{"compound": "rhombohedral ordered HfAs0.5P0.5", "space_group": "R3m", "system": "neutral C interstitial, 52-atom cell, from the pure elements", "method": "DFT (PBEsol)", "formation energy [eV]": 2.9}
{"compound": "cubic YMnNi4", "space_group": "F-43m", "system": "La on the Y site, 1 in 4", "method": "r2SCAN meta-GGA", "lattice constant a [Å]": 6.922, "mean distance from the doped site to its 16 nearest neighbours [Å]": 2.946, "change in volume per atom [%]": 1.504}
{"compound": "tetragonal WSi", "space_group": "P4/nmm", "method": "HSE06 hybrid DFT", "density of states within about 0.4 eV of the Fermi level [states/eV per atom]": 0.216}
{"compound": "triclinic GaAl5N3As3", "space_group": "P1", "system": "neutral Al monovacancy (next to 5 As), 24-atom cell", "method": "r2SCAN meta-GGA", "mean outward shift of the defect site's first shell of neighbours [Å]": -0.085, "largest shift of a host atom [Å]": 0.430}